Simulation summary

compound	case	functional	remark	favoured charge state with the Fermi energy at the 4H-SiC VBM [e]	stable charge q for a Fermi energy at the 4H-SiC conduction-band edge [e]
O vacancy with added H near the interface of SiO2 on the polar faces of 4H-SiC (model 3)	0.8 Å into the amorphous SiO2 from interface 1, the Si face, (0001), of 4H-SiC against SiO2	DFT-r2SCAN	one site in one model; shallow levels aren't counted; its depth differs with its charge	1	-1